Simulation summary

PBEsol predicts that a (110)-oriented CoCu2 surface (C2/m, monoclinic) (4.7-Å-thick slab) has a DOS near E_F (about ±0.2 eV) of 0.970 states/eV per atom, a spin polarization near E_F of -61.67 % and a max. atomic spin moment m_s of 1.856 Bohr magnetons.
PBEsol predicts that a (100)-oriented Mg2SnSiN4 surface (I-4, tetragonal) (9.4-Å-thick slab) has an average distance from each atom to its closest neighbor of 1.865 Å, a height difference between the highest and lowest nuclei in the film of 8.605 Å and a minimum nearest-neighbour distance of 1.727 Å.
Experiment gives K (Im-3m) a work function of 2.25 eV (mean of literature values). PBE predicts that a (0001)-oriented hcp K surface (7.8-Å-thick slab) has an E_vac − E_F of 2.46 eV.
PBE gives substitutional nitrogen on the oxygen site (N_{O}) (4-fold site) in monoclinic ZrO2 (x_N = 6.25%) a unit-cell parameter a of 5.162 Å, a cell length b of 5.286 Å, a lattice parameter c of 5.405 Å, a ⟨d⟩ from the doped site to its 4 NNs of 2.252 Å and a change in average atomic volume of 0.639 %.
SevenNet-l3i5 (machine-learned potential) gives MgZn3O4 (P3m1) a cell volume per atom of 12.4 Å3/atom.
PBEsol predicts that a (11-20)-oriented CuAgBr2 surface (R3m, rhombohedral) (8.1-Å-thick slab) has a surface energy of 0.04 J/m2.
PBE predicts that InAg3 (I4/mmm, tetragonal) has a calculated electronic band gap of 0.00 eV.
PBE+D3(BJ) gives a sheet of PtNiO4 (C2/m) (1 layer) a cleavage energy E_cl of 0.38 J/m2.